DFT results

With PBEsol, we obtain for randomly placed H atoms on N sites in TaN (Fm-3m) (12.0 per 100 lattice sites, or 24% of the N sites) (remark: the perfect host distorts too) a typical distance from H to the nearest H of 2.98 Å, a typical distance from H to the nearest N of 3.03 Å, a typical distance from H to the nearest Ta of 2.04 Å, a typical distance from N to the nearest N of 2.95 Å, a typical distance from N to the nearest Ta of 2.16 Å and a typical distance from Ta to the nearest Ta of 2.91 Å.